Calculated properties

1. aqueous oxidation of the Si-H bond of Si(OSiH3)(SiH3)2-H (a cluster model of silicon's native oxide) by peracetic acid with HF, 3 additional explicit water molecules, 1 M preassociated etchant, stepwise oxidation: B3LYP-D4/C-PCM (remark: this method missed its lab check) G(top) − G(bottom) at 25 °C for the two points that set the ωB97M-V barrier 97.7 kJ mol⁻¹
2. wurtzite AlN [P63mc], C on N's site next to Ge on Al's site, charge -1, spin 1/2, about Cs symmetry, nucleus: C with 1 Ge at 1.91 Å and 3 Al at 1.93 to 1.95 Å, part of the defect, 1.91 Å from the atom with the most spin: PBEsol on HSE06 geometries (remark: this charge is never the stable one; rough, as it's sensitive to the k-mesh) carbon-13 contact hyperfine coupling 10.3 MHz, ¹³C anisotropic hyperfine parameter b (A∥ = a + 2b) 0.88 MHz
3. amorphous Ga-Zn oxide (Ga:Zn = 1:1), Ga atom (bonded to 4 O at 1.83 to 1.88 Å) (the 2nd highest in coupling of 3 such), defect-free, quenched sample 6: LAK on r2SCAN geometries (remark: such values missed their lab check; a learned potential made the glass) ⁷¹Ga QCC (C_Q) -11.0 MHz
4. hydroxylated monoclinic ZrO2(-111), with 2.3 terminal OH, 2.3 bridging OH and 2.3 H2O per nm², etch step *Zr + *OH + HF(g) + NH3(g) → *Zr-F + H2O(g) + NH3(g) (HF turning OH into H2O, with NH3 as the proton's relay), 1.33 nm² cell: rev-vdW-DF2//r2SCAN+rVV10 (remark: not checked against measurements; the product is barely a minimum) energy of the adsorbed products relative to the separated reactants -1.92 eV
5. CH2 adsorbed on Ru/Si-terminated CsCl-type RuSi(110) precovered with 8.2 CH3 per nm², 0.97 nm² cell: rev-vdW-DF2 (remark: the surface itself rearranges) net adsorbate charge (Bader partitioning of the electron density) -0.96 e, work function shift upon adsorption -0.20 eV, highest-frequency harmonic mode of the adsorbate 2944 cm-1
6. 4H-SiC, P–Mg complex (P<sub>C</sub>–Mg<sub>Si</sub>), on the quasi-cubic site of C and the quasi-cubic site of Si, net spin 3 μB at charge +2 and 2 μB at charge +1: DFT-r2SCAN (remark: the spin is unsure; one charge would lose its carrier to a band) mass-weighted lattice relaxation ΔQ between the +2 and +1 charge states 0.79 amu^½ Å, maximum displacement of any atom between the q = +2 and q = +1 geometries 0.07 angstrom
7. SiMe3Cl adsorbed on GaAs(100)-(2×2), ending in As-S pairs, molecularly adsorbed at 0.78 per nm²: rev-vdW-DF2//r2SCAN+rVV10 (remark: not checked against measurements) E<sub>slab</sub>+ads − E<sub>slab</sub> − E<sub>ads</sub>,free -0.54 eV
8. NbSi<sub>2</sub> [P6<sub>2</sub>22], vacancy-mediated migration of Ni, on the Si sublattice, in a pair with one Si vacancy: RPBE on r2SCAN geometries (remark: not checked against measurements) solute–vacancy binding enthalpy at 0 K (positive when the pair is bound) -0.02 eV
9. Si(111), with one OH on each top Si atom, Cl atom (no bond to the surface; accepting 3 H bonds from O) of reacted ZrCl4 (split into Cl3Zr (on O) and Cl (with no bond to the surface)), coverage 0.87 per nm²: PBEsol ΔSCF on r2SCAN+rVV10 geometries (remark: not checked against measurements; an idealized termination; other products may be lower) E<sub>B</sub>(Cl 2p3/2) − E<sub>B</sub>(Cl 2p3/2, Cl bonded to Zr in ZrCl<sub>4</sub> gas) -3.84 eV
10. pristine molybdenum (110) substrate, C atom (bonded to 3 H and N; one of 4 alike) of intact adsorbed W(NtBu)2(NMe2)2, θ = 0.65 nm⁻²: RPBE ΔSCF on r2SCAN+rVV10 geometries (remark: its lab check passed, but had no case like this; partly dissociated, with a bond stretched by over 18%; at best metastable, as a reacted form is lower) BE(C 1s) relative to the Fermi edge with single-line experimental calibration 285.24 eV
11. bond scission in SiH<sub>3</sub>N(CH<sub>3</sub>)<sub>2</sub>* yielding SiH<sub>2</sub>N(CH<sub>3</sub>)<sub>2</sub>* + H* on Si-terminated Mo<sub>3</sub>Si(110) after adsorption of an additional 8.9 Si atoms nm⁻², 1.35 nm² surface supercell: rev-vdW-DF2 length of the breaking Si-H bond in the transition state 1.76 angstrom, imaginary frequency of the transition state (magnitude, rigid slab) 113 cm-1, net atomic Bader charges summed over the adsorbate in the transition state -0.46 e, ZPE(TS) − ZPE(reactant state) -0.08 eV
12. a-InGaZnO (In:Ga:Zn = 10:1:1), In atom (with a share of the trapped electrons; neighbours O at 2.17, 2.30, 2.33 and 2.58 Å; nearest metal In at 3.02 Å; 1.56 Å from the defect) at an O vacancy holding one H (charge -1; as H on metal; the missing O was bonded to 2 In and 1 Ga; nearest metals In at 1.6 Å, In at 2.1 Å, Ga at 2.4 Å, Zn at 3.6 Å and In at 3.9 Å): LAK ΔSCF on r2SCAN geometries (remark: not checked against measurements; a learned potential made the glass; it may ionize in a larger cell; metals trap two of the electrons, and in HSE06 such forms are almost never as stable as charge +1; without the cell's charged background, about 0.2 eV higher per unit of positive charge) In 3d core-level binding energy shift relative to the In average in the defect-free film -0.13 eV
13. reaction Ru(C2H5)Cp(CO)2(g) + 71/8 O2(g) → Ru(s) + 9 CO2(g) + 13/4 H2(g) + 7/4 H2O(g): r2SCAN+rVV10//rev-vdW-DF2 (remark: this method missed its lab check, putting depositions too far uphill) ZPE-uncorrected reaction energy (electronic energies only) -35.71 eV, reaction free energy at 200 °C with each gas at 1 bar -38.13 eV, reaction free energy at 300 °C with each gas at 1 bar -38.56 eV, reaction free energy at 400 °C with each gas at 1 bar -39.00 eV
14. h-BN [P6<sub>3</sub>/mmc], O–Mg complex (O<sub>N</sub>–Mg<sub>B</sub>), at the measured lattice, charge +1, spin 1/2, about Cs symmetry, nucleus: B with 3 N at 1.43 to 1.47 Å, 1.43 Å from the atom with the most spin, mean of 2 alike: DFT-HSE06 (remark: in a test radical the isotropic part was over 25% off the all-electron value) boron-11 hyperfine tensor eigenvalue closest to zero -5.64 MHz, intermediate-magnitude principal value of A(¹¹B) 6.60 MHz, largest-magnitude principal value of the ¹¹B hyperfine tensor -8.00 MHz, core-polarization correction to the ¹¹B Fermi-contact hyperfine coupling -0.52 MHz
15. O vacancy with 2 La in place of 2 Hf beside it near the interface of orthorhombic HfO2(100) on amorphous SiO2, orthorhombic HfO<sub>2</sub> side, distance to interface 1 = 0.3 Å: DFT-HSE06 (remark: one site in one model; this method missed its lab check) isotropic Si-29 hyperfine coupling constant of the atom with the largest spin density, charge state -1 -1429.8 MHz
16. GaN(10-10), with one F on each top Ga and one H on each top N, surface F atom (bonded to Mo of the adsorbate; 2.6 Å above the adsorbate-free surface's top heavy atom) beside reacted MoO2Cl2 (turned into Cl2FMoO2 (with F from the slab, on F and Ga)), θ = 1.01 nm⁻²: r2SCAN on r2SCAN+rVV10 geometries (remark: other products may be lower) Bader charge on F in the ground state -0.57 e, Bader charge on F in the core-hole state, including the charge of the hole 0.04 e
17. O vacancy with added S near the amorphous HfO<sub>2</sub>/amorphous InGaZnO<sub>4</sub> interface, 0.0 Å deep in a-HfO<sub>2</sub>, measured from interface 1: DFT-HSE06 (remark: one site in one model; this method missed its lab check) isotropic S-33 hyperfine coupling constant of the atom with the largest spin density, charge state +3 22.5 MHz
18. structural model 2 of SiO<sub>2</sub> on (111)-oriented Si, Si dangling bond (backed by three Si, a centre of the Pb family) (charge +1; 2.0 Å into the Si from the interface; nearest its centre are Si at 0.0 Å, Si at 2.3 Å and Si at 2.3 Å) in a stack: PBEsol on HSE06 geometries (remark: atoms' shifts narrowly missed their lab check; one small model of the interface) initial-state O 1s XPS shift produced by the defect at a single atomic site 3.9 Å from its center 0.31 eV, initial-state Si 2p XPS shift produced by the defect at a single atomic site 3.9 Å from its center 0.36 eV, mean defect-induced chemical shift of the silicon 2p binding energy (initial state, 2 atoms, lower-valued of 2 environments at 4.0 Å from the defect centre) 0.32 eV, defect-induced initial-state Si 2p binding-energy shift for one atom 4.0 Å from the defect center (higher-valued of 2 site types at that distance) 0.36 eV, initial-state O 1s XPS shift produced by the defect at a single atomic site 4.0 Å from its center 0.31 eV, defect-induced initial-state Si 2p binding-energy shift averaged over 2 atoms 4.1 Å from the defect center 0.33 eV
19. product complex of the gas-phase ligand exchange Ru(acac)2(CO)2 + BH3 → RuH(acac)(CO)2 + BH2OC(CH3)(CHC(CH3)(O)), singlet; acac: acetylacetonate: ωB97X-V ruthenium–oxygen distance for the bond that the reaction cleaves 3.53 angstrom, Mayer bond order of the Ru–O bond broken in the reaction 0.00, boron–hydrogen distance for the bond that the reaction cleaves 4.65 angstrom, Mayer bond order of the B–H bond broken in the reaction 0.02, Ru-H bond distance (bond that forms during the reaction) 1.57 angstrom, Mayer bond order of the Ru–H bond formed in the reaction 0.92
20. monoclinic HfO<sub>2</sub>, W–Al complex (W<sub>Hf</sub>–Al<sub>Hf</sub>), in the q = +1 charge state: DFT-r2SCAN Bader charge on a single O atom at 3.7 Å from the defect centre, the higher of 2 distinct values there -1.27 e, Bader partial charge q on one hafnium atom lying 4.2 Å from the defect center 2.65 e, Bader partial charge q on one hafnium atom lying 5.2 Å from the defect center 2.66 e
21. O elimination from cyclo[C(CH<sub>2</sub>CH<sub>3</sub>)CH(O)CHCHCH]* to give (EtCp)* + O* on Rh(100): r2SCAN+rVV10//rev-vdW-DF2 (remark: the same calculation in rev-vdW-DF2 missed its lab check) transition-state energy relative to the adsorbed reactant 0.77 eV
22. aqueous cleavage of the Si-O bond of Si(OH)3-OGe(OH)3 (a cluster model of SiGe's oxide) by HF2⁻ with NH4⁺, explicit solvation by 3 extra waters, 1 molar etchant in preassociated form, associative channel: ωB97M-V/SMD//B3LYP-D4 (remark: this method missed its lab check) gas-phase electronic contribution to the activation free energy at 25 °C 16.3 kJ mol⁻¹, implicit solvation contribution to the free energy barrier at 25 °C 21.8 kJ mol⁻¹, vibrational zero-point term in the activation Gibbs energy at T = 25 °C 2.2 kJ mol⁻¹, thermal enthalpy part of the Gibbs energy barrier at 25 °C -1.3 kJ mol⁻¹, −TΔ‡S (25 °C) 4.2 kJ mol⁻¹
23. vapor-phase conversion of Ta(CH<sub>3</sub>)<sub>3</sub>Cl<sub>2</sub> and Zn(C<sub>2</sub>H<sub>5</sub>)<sub>2</sub> into Ta(C<sub>2</sub>H<sub>5</sub>)(CH<sub>3</sub>)<sub>3</sub>Cl and Zn(C<sub>2</sub>H<sub>5</sub>)Cl by exchange of ligands: r2SCAN-D4 on a saddle from the learned potential OrbMol-v2 (remark: not checked against measurements; DFT didn't confirm this saddle) singlet TS electronic energy with respect to the isolated reactants 19.7 kJ mol⁻¹
24. amorphous GeS2, reaction Ge-S + H2S → Ge-SH + H-S of one molecule with one Ge-S bond, at one 2.42 Å bond picked for a low product, with the attacked Ge bonded to 2 S, and the leaving S to 2 Ge at an angle of 89° to the bond: transition-state theory on r2SCAN+rVV10 (remark: not checked against measurements; a learned potential made the glass; may be several orders of magnitude too high; leaves out any barrier to the bond's final parting; no tunnelling or back reaction) log10 of the rate constant in s⁻¹ from the pre-reaction complex at 25 °C 7.5, log10 per-bond rate (s⁻¹, equilibrated with 1 bar of gas, 25 °C) -9.1
25. fluorinated rutile SnO2(110), with 9.3 F per nm², top Sn atom (originally bonded to 5 O and 1 F) carrying 4 NH2 (the surface has 4 F fewer), 1.29 nm² cell: r2SCAN+rVV10 (remark: a state is an ion pair, not a neutral adsorbed molecule; a state may be metastable; sensitive to the slab's thickness) Bader partial charge on the tin atom 2.17 e, total Bader charge of the ligands -1.77 e, Δz of the Sn atom (positive outward) 3.20 angstrom, N<sub>b</sub>(Sn–surface), remaining 0
26. Ru atom inserted into amorphous Sc<sub>2</sub>O<sub>3</sub>, averaged over the lowest-energy site in each cell: DFT-r2SCAN (remark: not checked against measurements; a learned potential made the glass) (4+/3+) transition level above the valence band 1.23 eV, (3+/2+) triple donor level above the valence band 1.98 eV, (2+/+) double donor level above the valence band 2.26 eV, (+/0) donor level above the valence band 2.88 eV, (0/-) acceptor level above the valence band 3.44 eV
27. Co(CO)(NO)* ⟶ Co(NO)* + CO* on Al/Co-terminated CoAl(110) with an O areal density of 11.0 atoms per nm², 0.91 nm² surface supercell: harmonic transition-state theory on rev-vdW-DF2 (remark: this method missed its lab check on clean surfaces' barriers; the surface itself rearranges; the layer rearranges into a higher form than its reference, and a lower one may exist; the program warned about an electronic state) log10 of the backward rate constant in site⁻¹ s⁻¹ at 300 °C and unit coverages 3.9
28. product complex of the gas-phase protolysis WH2Cp2 + PH3 → WH2(PH2)Cp + CpH, singlet state: PW6B95-D3(BJ)//ωB97X-D3(BJ) (remark: not checked against measurements) relative enthalpy at 298 K (vs. separated reactants) 39.5 kJ mol⁻¹
29. A-type La<sub>2</sub>O<sub>3</sub>, Sb at the La position, spin-polarized, total moment 0 μB at charge state +2 and 1 μB at charge state +1, not the lowest-energy structure but a metastable one at charge state +1: DFT-r2SCAN (remark: one charge is never the lowest (negative U)) mass-weighted lattice relaxation ΔQ between the +2 and +1 charge states 6.77 amu^½ Å, maximum displacement of any atom between the q = +2 and q = +1 geometries 0.75 angstrom
30. pristine (111) facet of Ir, ordered monolayer of the carboxylic acid C12H22O2 (R-COOH → RCOO* + ½ H2, R = undec-10-enyl), 1-molecule cell, 3.93 molecules/nm²: rev-vdW-DF2 (remark: not checked against measurements; a thicker slab probably binds a little more strongly) monolayer formation energy per molecule from the uncoated substrate and the vapor (negative values favorable) -1.57 eV, reaction energy per unit area relative to the uncoated surface and gas-phase molecules (negative = favorable) -6.2 eV/nm²
31. ZnInGaO<sub>4</sub> [R3m], P at the Zn position, ordered structure, charge state +3, phonon-carrier scattering neglected, directionally averaged: HSE06 (partly with r2SCAN force constants) + T-matrix and Boltzmann transport (remark: the same calculation in r2SCAN missed its lab check on dopants that give free carriers; the defect's scattering is probably a little low; the real, disordered material conducts heat much less well) critical defect concentration for a 10% drop in κ<sub>L</sub> at 300 K 1.6e+19 per cm³, critical defect concentration for a 50% drop in κ<sub>L</sub> at 300 K 3.3e+20 per cm³
32. a-InGaZnO (In:Ga:Zn = 2:3:1), O atom (bonded to 1 In and 2 Ga at 1.86 to 2.24 Å), pristine, quenched model 3: r2SCAN with semicore states (remark: such values missed their lab check; a learned potential made the glass) ¹⁷O quadrupole coupling constant (C_Q) 4.97 MHz